Relaxed structures from a DFT study of perovskite BaTiO3 with 1 Bi for Ba and 1 Li for Ba in 8 formula units; lowest arrangement found, stress-free

They can include metastable forms, forms that only their symmetry keeps from distorting, and reference structures, such as a clean host or a free molecule. Many lattices were held, and may come from another functional. Learned potentials proposed many of the starting structures, and made any amorphous part.

A crystal, started in the perovskite structure (Ba6BiLiTi8O24), loosely relaxed in PBEsol with the lattice free:
{"group": "Pmm2", "cell": {"a": 7.821, "b": 7.845, "c": 8.253}, "sites": [["Ba", "1a", 0, 0, 0.4905], ["Ba", "1b", 0, 0.5, 0.9929], ["Ba", "1c", 0.5, 0, 0.4927], ["Ba", "1c", 0.5, 0, 0.9998], ["Ba", "1d", 0.5, 0.5, 0.0042], ["Ba", "1d", 0.5, 0.5, 0.4865], ["Bi", "1a", 0, 0, 0.9365], ["Li", "1b", 0, 0.5, 0.3662], ["O", "2e", 0.2367, 0, 0.7705], ["O", "2e", 0.2498, 0, 0.2645], ["O", "2f", 0.2455, 0.5, 0.2584], ["O", "2f", 0.2529, 0.5, 0.764], ["O", "2g", 0, 0.2372, 0.7734], ["O", "2g", 0, 0.2591, 0.2686], ["O", "2h", 0.5, 0.2445, 0.7602], ["O", "2h", 0.5, 0.2516, 0.2575], ["O", "4i", 0.2454, 0.2468, 0.0178], ["O", "4i", 0.2526, 0.2475, 0.5192], ["Ti", "4i", 0.2451, 0.2482, 0.2375], ["Ti", "4i", 0.2519, 0.2577, 0.7337]]}

A crystal, started in the perovskite structure (Ba6BiLiTi8O24), loosely relaxed in PBEsol with the lattice free:
{"group": "P4mm", "cell": {"a": 7.834, "c": 8.252}, "sites": [["Ba", "1a", 0, 0, 0.4909], ["Ba", "1b", 0.5, 0.5, 0.9974], ["Ba", "2c", 0, 0.5, 0.0033], ["Ba", "2c", 0, 0.5, 0.4934], ["Bi", "1a", 0, 0, 0.9336], ["Li", "1b", 0.5, 0.5, 0.3648], ["O", "4d", 0.2473, 0.2473, 0.5209], ["O", "4d", 0.2482, 0.2482, 0.0191], ["O", "4e", 0, 0.2381, 0.7719], ["O", "4e", 0, 0.2551, 0.2659], ["O", "4f", 0.2419, 0.5, 0.7649], ["O", "4f", 0.2559, 0.5, 0.2614], ["Ti", "4d", 0.2487, 0.2487, 0.239], ["Ti", "4d", 0.2578, 0.2578, 0.7351]]}

A crystal, started in the perovskite structure (Ba6BiLiTi8O24), relaxed in PBEsol with the lattice free:
{"group": "P4mm", "cell": {"a": 7.848, "c": 8.216}, "sites": [["Ba", "1b", 0.5, 0.5, 0.0119], ["Ba", "1b", 0.5, 0.5, 0.4969], ["Ba", "2c", 0, 0.5, 0.0077], ["Ba", "2c", 0, 0.5, 0.4985], ["Bi", "1a", 0, 0, 0.5739], ["Li", "1a", 0, 0, 0.1584], ["O", "4d", 0.2473, 0.2473, 0.4826], ["O", "4d", 0.2535, 0.2535, 0.9817], ["O", "4e", 0, 0.2422, 0.7274], ["O", "4e", 0, 0.2466, 0.2341], ["O", "4f", 0.2463, 0.5, 0.7401], ["O", "4f", 0.2478, 0.5, 0.2422], ["Ti", "4d", 0.2459, 0.2459, 0.2617], ["Ti", "4d", 0.2525, 0.2525, 0.7658]]}

A crystal, started in the perovskite structure (Ba6BiLiTi8O24), relaxed in r2SCAN+rVV10 with the lattice free:
{"group": "P4mm", "cell": {"a": 7.868, "c": 8.248}, "sites": [["Ba", "1b", 0.5, 0.5, 0.0115], ["Ba", "1b", 0.5, 0.5, 0.4967], ["Ba", "2c", 0, 0.5, 0.0069], ["Ba", "2c", 0, 0.5, 0.498], ["Bi", "1a", 0, 0, 0.5752], ["Li", "1a", 0, 0, 0.1576], ["O", "4d", 0.2471, 0.2471, 0.4819], ["O", "4d", 0.2526, 0.2526, 0.9808], ["O", "4e", 0, 0.2412, 0.7272], ["O", "4e", 0, 0.2458, 0.2345], ["O", "4f", 0.2462, 0.5, 0.741], ["O", "4f", 0.2475, 0.5, 0.2422], ["Ti", "4d", 0.2455, 0.2455, 0.2622], ["Ti", "4d", 0.2523, 0.2523, 0.7663]]}

A crystal, started in the perovskite structure (Ba6BiLiTi8O24), relaxed in LDA with the lattice free:
{"group": "P4mm", "cell": {"a": 7.802, "c": 8.026}, "sites": [["Ba", "1b", 0.5, 0.5, 0.0088], ["Ba", "1b", 0.5, 0.5, 0.4959], ["Ba", "2c", 0, 0.5, 0.0046], ["Ba", "2c", 0, 0.5, 0.497], ["Bi", "1a", 0, 0, 0.5698], ["Li", "1a", 0, 0, 0.1561], ["O", "4d", 0.2467, 0.2467, 0.4861], ["O", "4d", 0.2538, 0.2538, 0.9854], ["O", "4e", 0, 0.2421, 0.729], ["O", "4e", 0, 0.246, 0.2345], ["O", "4f", 0.2464, 0.5, 0.7408], ["O", "4f", 0.2476, 0.5, 0.243], ["Ti", "4d", 0.2459, 0.2459, 0.2583], ["Ti", "4d", 0.252, 0.252, 0.7632]]}
